First-principles data

HSE06 on r²SCAN geometries gives a Zn atom (bonded to 3 O and 1 H; to 4 O without the defect; 1.75 Å from the defect) at an O vacancy holding one H (charge +1; as H on metal; the missing O was bonded to 2 Ga and 1 Zn; nearest metals Ga at 1.8 Å, Zn at 1.8 Å, Ga at 2.9 Å, Zn at 3.8 Å and Ga at 3.9 Å) in amorphous form of InGaZnO₄ (remark: such values missed their lab check; a learned potential made the glass) a ⁶⁷Zn quadrupole coupling constant (C_Q) of -27.1 MHz.